Computed values

We ran r²SCAN+U+rVV10 on PbVI$_4$ (C2/m) and found that its formation enthalpy is -0.72 eV atom⁻¹.